PET-MAD-S 1.6 (machine-learned potential) gives Nb$_6$AlIn (space group Pm$\bar{3}$) a volume of 18.2 Å³/atom.